HSE06+BSE gives sodium lithium selenide (NaLiSe) (space group P42/mmc) a refractive index at λ = 589 nm from the Bethe–Salpeter equation of 2.418.
DFT (PBEsol) gives the Ti-Pt compound Ti4Pt (space group R-3m) a formation enthalpy of -0.47 eV/atom.
hybrid DFT (HSE06) predicts that the Pd-Cu-Zn compound Pd3CuZn2 (space group P4/mmm) has a density of electronic states g(E) within roughly 0.2 eV on either side of the Fermi level of 0.229 states/eV per atom.
DFT (PBEsol) predicts that the Pd-In compound Pd2In3 (space group P-3m1) (+2% strain applied along the [11-20] axis) has a frequency of the lowest Γ-point optical mode (negative values denote imaginary frequencies) of 89.00 cm-1.
DFT (PBEsol) predicts that L12 TiPt3 (space group Pm-3m) has a formation enthalpy of -0.88 eV/atom.
optB88-vdW predicts that the Ta-W compound Ta4W (space group R-3m) has a volume per atom of 17.7 A^3/atom.
DFT (LDA) predicts that ordered Ge0.5Si0.5O2 (space group Cmmm) has a computed bandgap energy of 3.11 eV.
mBEEF predicts that Sc2ZrRu3Si3 (space group Amm2) has a formation enthalpy of -0.94 eV/atom.
r2SCAN+D3(BJ)-ATM gives Li3Ti3Ir3SnSi2 (space group Imm2) a formation enthalpy of -0.89 eV/atom.
DFT (LDA) predicts that Y2Rh2Cu (space group Immm) has a density of electronic states g(E) within roughly 0.2 eV on either side of the Fermi level of 0.551 states/eV per atom.
DFT (r2SCAN) predicts that tantalum molybdenum nitride (Ta2MoN3) (space group R32) (+1% strain applied along the [0001] axis) has a computed bandgap energy of 0.00 eV.
DFT (r2SCAN) gives CaAg2SiS4 (space group I222) a volume per atom of 21.2 A^3/atom.
DFT (LDA) gives HfTa2O4 (space group I41/amd) a computed bandgap energy of 0.00 eV.
DFT (PBEsol) gives CaNbNO2 (space group P4mm) an arithmetic mean of the Voigt and Reuss shear moduli of 46.67 GPa, a polycrystalline Young's modulus (Hill) of 121.4 GPa, a c11 of 255.7 GPa, a c12 of 63.97 GPa and a c13 of 87.13 GPa.
DFT (r2SCAN) predicts that Mg3Hg3S4Se2 (space group P3m1) has a frequency of the lowest Γ-point optical mode (negative values denote imaginary frequencies) of 16.58 cm-1.
DFT (PBEsol) predicts that CaCdBr2 (space group R-3m) has a mean clamped-ion dielectric constant of 4.247, a zero-frequency electronic refractive index (directional average) of 2.061 and a linear birefringence (e-ray index minus o-ray index) of -0.348.
DFT (PBEsol) gives ordered In0.75Ga0.25P0.75As0.25 (space group Cm) (-2.4% (001) biaxial strain) a computed bandgap energy of 0.31 eV.
DFT (r2SCAN) predicts that potassium strontium tin telluride (K2SrSnTe4) (space group I-42m) (+1.5% axial strain along [100] at fixed cross-section) has a static relative permittivity of 10.4.
EAM (force field) gives A15 Ta3Au (space group Pm-3n) a frequency of the lowest Γ-point optical mode (negative values denote imaginary frequencies) of 64.41 cm-1.
HSE06+BSE predicts that CaSeO4 (space group I41/a) has a lowest direct exciton binding energy of 1.477 eV, an excitation energy of the lowest-lying bright excitonic state of 4.372 eV and a refractive index at λ = 589 nm from the Bethe–Salpeter equation of 1.883.
DFT (r2SCAN) gives NbCoMo4 (space group Cmm2) (+2.4% biaxial strain in the (001) plane, other dimensions held) a density of electronic states g(E) within roughly 0.2 eV on either side of the Fermi level of 0.771 states/eV per atom, a strain energy per atom of 29.23 meV/atom and an average of the two in-plane principal stresses (tension taken as positive) of 12.16 GPa.
DFT (r2SCAN) predicts that In4Ga2AsP3Sb2 (space group P1) has a volume per atom of 27.0 A^3/atom.
PET-OMat-S+D3(BJ) (machine-learned potential) gives zirconium sulfide (ZrS3) (space group P21/m) a frequency of the lowest Γ-point optical mode (negative values denote imaginary frequencies) of 74.83 cm-1.
DFT (LDA) predicts that calcium platinum tungsten oxide (CaPtWO6) (space group P312) has a ΘD (elastic) of 351.1 K.